First-principles data

## Al-site Ru at the [1-10] symmetric tilt Σ3 (111) grain boundary in CsCl-type RhAl, area per solute atom of 0.61 nm²
PBEsol results
remark: not checked against measurements
segregation energy from a substitutional site in bulk RhAl (negative if bound) (most stable site): -0.40 eV